Computed values

| Compound | Symmetry | System | Theory | Remark | Defect formation energy [eV] |
|---|---|---|---|---|---|
| SnSSe | P-3m1 | neutral native Sn interstitial, 24-atom supercell, referenced to the pure elements | DFT-PBEsol | doubtful: it includes the strain energy of another functional's geometry | 0.33 |